Simulation summary

## tetragonal yttrium disilicide, Ce_Y, 1 in 10
AM05 results
density of states within about 0.4 eV of the Fermi level: 0.623 states/eV per atom

## Pt2AgIrCu4Al12 [Cm]
BEEF-vdW results
calculated band gap: 0.00 eV

## Na2Cu2CrTe4 [C2/m], (010) surface, 7.9 Å film
DFT-LDA results
remark: doubtful: it includes the strain energy of another functional's geometry
surface energy: 0.62 J/m²

## VFe2Pt3 [P4/mmm]
PET-OMat-S (machine-learned potential) results
volume: 14.1 Å³ per atom

## Pt2Cu3 [P42/m], (110) surface, 8.2 Å film
r²SCAN results
mean distance to the nearest neighbour: 2.510 Å
distance between the film's outermost nuclei: 7.201 Å
shortest distance between two atoms: 2.438 Å

## Ru2NiGeSi2(110) surface [P4/mmm], 8.4 Å film
r²SCAN results
work function: 4.83 eV

## Sc5Bi4Se [I4/mmm]
GGA-PBEsol results
density of states within about 0.2 eV of the Fermi level: 0.304 states/eV per atom
shear modulus (Hill average): 35.80 GPa
Young's modulus (Hill average): 91.26 GPa
elastic constant C11: 108.9 GPa
elastic constant C12: 66.71 GPa
elastic constant C13: 24.66 GPa

## CdZn2Se3(010) surface [Cc], 6.1 Å film
r2SCAN+D4 results
surface energy: 0.52 J/m²

## Sr4IrO6 [R-3c]
PBEsol+SOC results
net magnetic moment: 0.06 μB per atom

## Pd5SnSe2, atomically thin sheet
rev-vdW-DF2 results
work function: 4.88 eV

## W6Fe7 μ phase
r²SCAN results
remark: doubtful
volume: 13.3 Å³ per atom

## CoPt8(100) surface [I4/mmm], 12.4 Å film
r²SCAN results
surface energy: 2.24 J/m²

## Sn3SiO8 [P3m1]
MACE-MPA-0 (machine-learned potential) results
volume: 26.1 Å³ per atom

## Ti3As [I-4], Ge substituting for As, 12.5% Ge
MS-PBEl results
density of states within about 0.4 eV of the Fermi level: 0.840 states/eV per atom

## Sc6AlN7 [I4/mmm], Zr_Sc (site 1 of 3), 8.33% Zr
r²SCAN results
calculated gap between filled and empty levels: 0.000 eV

## CrCoTe2Br2 [P-1]
HISS results
largest spin moment on one atom: 3.410 μB

## MgZn2O3 [Cc]
HSE results
volume: 11.9 Å³ per atom

## Rh2Co3(101) surface [I4/mmm], 5.1 Å film
GGA-PBEsol results
surface energy: 2.76 J/m²

## Mo10Si5P [C2], Mo_Si^{×} (next to 10 Mo), 32-atom cell, from the pure elements
PET-OMat-S (machine-learned potential) results
formation energy: 1.95 eV

## Cu2NiO3(100) surface [Pmmn], 3.9 Å film
r²SCAN results
remark: not the ground state; doubtful: the gap is so narrow that the bands may be crossed or inverted
calculated band gap: 0.06 eV

## CrAl [Pnma], neutral Al-on-Cr antisite (next to 10 Al and 4 Cr), 32-atom cell, Al-rich
mBEEF results
remark: doubtful: it includes the strain energy of another functional's geometry
formation energy: 0.55 eV

## Ti2CrIr [P4/mmm], neutral Ir-on-Ti antisite, 32-atom cell, from the pure elements
GGA-PBEsol results
formation energy: 0.99 eV

## Sn4Cd2Te3S3 [Amm2]
OFR2 results
remark: doubtful: it includes the strain energy of another functional's geometry
energy of mixing from Sn2CdS3 and Sn2CdTe3 in the I4/mmm structure: 61.47 meV/atom

## Sc2Ni3Zn(10-10) surface [P6_3/mmc], 8.6 Å film
HSE results
remark: doubtful: it includes the strain energy of another functional's geometry
surface energy: 1.75 J/m²